DFT results

wurtzite AlN with Lu on 8.33% of the cation sites, (0001) film at +3% biaxial strain, one quasi-random Al44Lu4N48 cell, single domain / r²SCAN+rVV10 (remark: this method missed its lab check) / effective piezoelectric coefficient d33,f of a clamped film along the film normal: 9.40 pm/V